Computed values

Crystal	Symmetry	System	Functional	Remark	Result
unpassivated Ta(110) surface	-	reaction AlMe3 → AlMe2* + Me* (dissociative adsorption), 1.23 nm² supercell	RPBE//r2SCAN+rVV10	not checked against measurements	energy of adsorption before reaction, with negative values for bound states -0.78 eV; reaction energy from separated reactants to product -1.34 eV; reaction energy ΔE, separated reactants → product, at the most favorable site found -1.44 eV
Al(C2H5)3* → Al(C2H5)2* + C2H5* over NiAl(110) terminated by Al and Ni, PF3 precoverage 2.1 nm⁻²	-	supercell area of 0.94 nm²	harmonic transition-state theory on RPBE//rev-vdW-DF2	may be too fast, as any rise to the separated fragments isn't counted	log₁₀ of the reaction probability per gas-surface collision at 300 °C, without blocking by the layer -13.7
freestanding (-111)-oriented monoclinic ZrO2 (P21/c) thin film with a thickness of 6 cation layers	-	bare, doped with 1 N for O and 1 F for O per 44 Å² cell, dopants in the outermost cation layer	r2SCAN+rVV10	this method missed its lab check	segregation energy relative to dopants at the film center (negative when segregation is favored) -0.707 eV per N
Sb_Cu at the fcc Cu Σ9 (221)[1-10] symmetric tilt grain boundary	-	0 K tensile test normal to the grain boundary with no lateral cell relaxation, one Sb atom for every 0.39 nm² of boundary, 80-site bicrystal model measuring 5.1 Å in its narrowest direction with a boundary every 12 Å, original gauge length for strain taken as the clean bicrystal's length	r²SCAN	not fully relaxed	maximum void radius under 21% tensile strain, atomic radii not subtracted 3.7 Å; largest lateral relative displacement of neighbouring atom pairs at 21% strain 2.6 Å
In_W in a-W64B20N16	-	unweighted average over sites	PBEsol on r2SCAN geometries	not checked against measurements; a learned potential made the glass	E_sub with μ_In and μ_W set to the bulk elements 2.37 eV
cubic Y2O3	Ia-3	Bi on Y's site, on the Y site with 6 O neighbours at a mean 2.28 Å, net spin 0 μB at charge +2 and 1 μB at charge +1	HISS	one charge is never the lowest (negative U); such values missed their lab check	E_rel (q = +2, from the q = +1 geometry) 1.46 eV; Huang–Rhys factor in charge state +2, starting from the geometry of charge state +1 23; effective phonon energy ħΩ in charge state +2, along the +2/+1 configuration coordinate 62 meV; E_rel (q = +1, from the q = +2 geometry) 1.55 eV; Huang–Rhys factor in charge state +1, starting from the geometry of charge state +2 26; effective phonon energy ħΩ in charge state +1, along the +2/+1 configuration coordinate 56 meV
Si•(O₂Si) dangling bond near the Si(001)/SiO2 boundary in interface model 2	-	0.9 Å into the amorphous SiO2 from interface 1, total charge 0, reaction: Si-H + NH3 → Si-NH2 + H2	HISS	one path at one site in one model; not checked against measurements	initial-state energy EIS referenced to the isolated neutral passivated dangling bond and NH3(g) -0.05 eV; saddle-point energy measured from the neutral passivated site and a gas-phase NH3 molecule at infinite separation 1.42 eV; EFS relative to isolated neutral passivated site + NH3(g) 0.44 eV
perovskite SrHfO3 with 2 Gd for Sr and 1 Sr vacancy in 8 formula units	-	lowest arrangement found, stress-free, space group Pm, pseudocubic axes a ≤ b ≤ c	GGA-PBEsol	the same calculation in r2SCAN+rVV10 missed its lab check	wavenumber of the soft transverse optical phonon polarised along a 83 cm⁻¹; b-axis soft-mode frequency 128 cm⁻¹; soft-mode wavenumber along c 259 cm⁻¹; fraction of the a-axis ionic permittivity due to the soft mode 0.20; b-axis soft-mode contribution normalized to the b-axis ionic dielectric constant 0.12; soft-mode dielectric strength normalised to the sum over all polar phonons (E ∥ c) 0.23
SiH2I2* → SiHI2* + H* on the Ni-terminated δ-Ni2Si(100) surface (b < a < c setting) with 5.7 Cl/nm² preadsorbed	-	supercell area of 1.05 nm²	harmonic transition-state theory on rev-vdW-DF2	this method missed its lab check on clean surfaces' barriers	common logarithm of the rate constant of the back reaction in s⁻¹ per site, at 300 °C and unit coverages 6.4; log₁₀ of the reaction probability per gas-surface collision at 300 °C, without blocking by the layer 0.0
hexagonal La2O3	-	titanium-on-lanthanum substitution, charge 0, spin 1/2, about Cs symmetry, nucleus: La with 7 O at 2.34 to 2.77 Å, 3.44 Å from the atom with the most spin	PBEsol on HSE06 geometries	-	net spin within the atom's Voronoi cell 0.023 electrons
C	Fd-3m	Mo on C's site, charge +2, Mo relaxed off the site	GGA-PBEsol	from a small supercell, whose images affect the defect strongly	molybdenum–carbon separation (3 closest C atoms neighbouring Mo or its initial position) 1.81 Å; longitudinal force constant between Mo and each of the 3 nearest C atoms neighboring it or its starting site 35.1 eV/Å²; interatomic distance between Mo and the 4th nearest of the carbon atoms neighboring it or its starting position 2.11 Å; k_stretch(Mo–C) for the 4th closest C to Mo among those adjacent to it or to its initial site 9.9 eV/Å²
β-Si3N4(0001) with surface group densities of 6.0 nm⁻² for NH2 and 6.0 nm⁻² for NH	-	etch step (*N)TiF3 + HCl(g) → *NH + TiClF3(g) (HCl breaking the last Ti-N back bond; once the site has reacted with 2 HF; Ti in place of the reacting Si atom; the site also has a dative bond to *NH; the site also has a dative bond to *NH2), cell area 1.50 nm²	r2SCAN+rVV10	the reference surface relaxed to a lower form	position of the slab's highest occupied electronic level after the step and loss of any gaseous product (vacuum level set to zero) -4.25 eV; position of the slab's lowest empty electronic level after the step and loss of any gaseous product (vacuum level set to zero) -0.56 eV; dipole moment change Δμz per cell (z pointing out of the surface, after minus before the step, any volatile product removed) 0.47 e Å
In0.5Ga0.5As(110) (clean surface)	-	surface As atom (bonded to Ga and 2 In, and to Si of the adsorbate; 0.5 Å below the adsorbate-free surface's top heavy atom) beside reacted Si2Cl6 (split into Cl5Si2 (on As) and Cl (on Ga)), at a coverage of 0.69/nm²	PBEsol ΔSCF on r2SCAN+rVV10 geometries	its lab check passed, but had no case like this; the alloy is an ordered stand-in; its calibration, in a metal, may not carry over; other products may be lower	As 3d5/2 binding energy (referenced to the vacuum level of the adsorbate-free surface, calibrated to one measured line) 45.98 eV
Cl diffusion along the fcc Ir Σ3[1-10](112) STGB	-	-	r²SCAN	this method missed its lab check	Cl–V pair migration energy along [1-10] (Ir sites) 2.15 eV; Cl–V pair migration energy along [11-1] (Ir sites) 2.26 eV; migration energy of the Cl interstitial or interstitialcy along [1-10] 1.11 eV; migration energy of the Cl interstitial or interstitialcy along [11-1] 3.03 eV
Si(111)(2×2) + 2.6 Br/nm², adsorbed on the bare adatom–rest-atom surface	-	reaction 1/2 Br2(g) → Br(surface), 1.53 nm² supercell	r2SCAN+rVV10	this method missed its lab check on metals	integral reaction energy at this coverage, averaged from zero coverage -2.45 eV; mean energy of reaction for raising the coverage from 1.3 per nm² to this value -2.48 eV
non-crystalline In–Ga–Zn oxide with [In]:[Ga]:[Zn] = 2:1:3	-	O atom (of a hydroxyl; neighbours Zn at 2.06 Å (which has 4 O), In at 2.17 Å (5 O), In at 2.50 Å (6 O); H at 0.985 Å; 0.98 Å from the defect) at two interstitial H from a split H2 (charge 0; as one H on metal and a hydroxyl; the metals nearest to either H are Zn at 1.7 Å, Zn at 1.8 Å, Zn at 2.2 Å, In at 2.6 Å and In at 2.8 Å)	LAK on r2SCAN geometries	such values missed their lab check; a learned potential made the glass	¹⁷O quadrupole coupling C_Q (eQV_zz/h) -5.06 MHz; quadrupolar asymmetry parameter ηQ 0.37